| Crystal | Space group | Case | Theory | Remark | Result |
|---|---|---|---|---|---|
| Li3YAs2 | - | (10-10) film, about 11 Å thick (on the ordered crystal's own axes) | WC | doubtful: the gap is so narrow that the bands may be crossed or inverted | calculated band gap 0.10 eV |
| In₃Pd₂PtY₃ | P31m | neutral Pd vacancy, supercell of 27 atoms | r²SCAN+SOC | - | density of states within about 0.4 eV of the Fermi level 0.635 states/eV per atom |
| Nb2VMo | F-43m | (110) surface, 4.5 Å film | HSEsol | - | work function 4.55 eV |
| Ga₃K | F222 | Si incorporated on the Ga sublattice (5-fold site), 1/18 substitution | r²SCAN | - | substitution energy 0.77 eV |